r²SCAN predicts that Al8 Ir2 Si1 in C2/m has an unscreened free-carrier plasma energy ħω_p of 4.27 eV, a lowest of the three principal unscreened plasma energies of 3.89 eV, a lowest plasmon frequency of 18.86 eV, a fraction of incident sunlight absorbed by an opaque specimen of 45 %, a T$_{lum}$ (film thickness 10 nm) of 15 % and a spectral width of the indefinite-permittivity range of 0.00 eV.

r2SCAN+U gives Co1 O16 P4 Sn3 in Pm a largest sphere-integrated spin magnetisation of 2.62 μB.

r²SCAN predicts that Mg2 Ni5 P3 in Cmc2$_{1}$ has a Ni 3d contribution to N(E$_{F}$) in states per eV per Ni atom of 0.62 and a P 3p contribution to N(E$_{F}$) in states per eV per P atom of 0.43.

r2SCAN+rVV10 predicts that Ba3Mg2Sb4 in C2/m has an absorption cross section per unit volume of a small sphere in water from 400 to 700 nm of 6.6 μm²/μm³ and an absorption cross section per unit volume of a small sphere in water from 700 to 1350 nm of 0.99 μm²/μm³.

HSE06 gives Au3 Cs4 Na1 in Pmm2 a computed band gap of 0.0 eV.

r²SCAN gives Ge3 Ni4 Sn1 Y2 in P-4m2 a C11 of 201 GPa, a C12 of 66.4 GPa, a C13 of 109 GPa, a C33 of 177 GPa, a C44 of 54.0 GPa and a C66 of 46.5 GPa.

r2SCAN+rVV10 gives Cr1 Ge1 Rb1 Se3 in P2$_{1}$/m an electron effective mass at 16° from [101] of 0.50 m_0, an electron mass parallel to the b-axis of 0.68 m_0 and an electron effective mass at 3° from [10−1] of 2.3 m_0.

r²SCAN predicts that Ir1 Rh1 V1 Zn1 in F-43m has a n(V 3d) per atom summed over filled states of 3.8, a DOS-weighted average of E − E$_{F}$ over occupied V 3d states of -2.89 eV, a n(Rh 4d) per atom summed over filled states of 8.4, a DOS-weighted average of E − E$_{F}$ over occupied Rh 4d states of -3.31 eV, a n(Ir 5d) per atom summed over filled states of 8.1 and a DOS-weighted average of E − E$_{F}$ over occupied Ir 5d states of -3.61 eV.

r²SCAN predicts that Rh3 Sc1 Ti2 in P4/mmm has a real part of the dielectric function at 633 nm of 1.5 and an imaginary part of the dielectric function at 633 nm of 17.

r²SCAN predicts that Rh5 Sc6 Zn1 in Immm has a density of electronic states at ε$_{F}$ of 0.49 per eV per atom.

r²SCAN gives Nb2 Rh1 Si2 in P4/mbm an interband ε$_{2}$ at 0.5 eV of 42, an interband ε$_{2}$ at 0.75 eV of 48, an interband ε$_{2}$ at 1 eV of 30, an interband ε$_{2}$ at 1.25 eV of 33, an interband ε$_{2}$ at 1.5 eV of 28 and an interband ε$_{2}$ at 2 eV of 26.

r2SCAN shifted to the HSE06 gap gives Cs2 F6 Ir1 Li1 in Fm-3m a photon energy hν at the 10 per micron onset of direct absorption of 8.16 eV, an absorption coefficient at 589 nm from direct transitions of 0.00 per μm and an ideal PCE at 0.5 μm absorber thickness (direct transitions only) of 0.0 %.

r2SCAN+rVV10 predicts that C$_{14}$H$_{20}$CoN$_{18}$S$_{2}$ in P-1 has a C11 of 20.3 GPa, a C12 of 8.2 GPa, a C13 of 13.0 GPa, a C22 of 20.9 GPa, a C23 of 12.9 GPa and a C33 of 35.6 GPa.

r²SCAN predicts that Ba1 Ge2 Hf1 O7 in C2 has a bulk modulus B$_{0}$ of 112 GPa.

r2SCAN+rVV10 gives S2 Se1 Sn4 Te1 in P2/m a d$_{NN}$(Sn–S) of 2.88 angstrom, a d$_{NN}$(Sn–Se) of 3.03 angstrom and a d$_{NN}$(Sn–Te) of 3.09 angstrom.

r²SCAN gives Au1 Hf2 Zn2 in P4/mbm a density of electronic states at ε$_{F}$ of 0.47 per eV per atom.